Calculated properties

We ran PET-MAD (a learned potential) on O2 on Ru(0001), bare and found that its O2 dissociation barrier is 0.00 eV and its O2 dissociative adsorption energy is -7.26 eV. When Ir Σ3(112) GB + O (interstitial, site 1) is calculated with LDA (SIESTA, on a learned potential's structure, single-ζ), the specific resistance is 0.6109 fΩ m².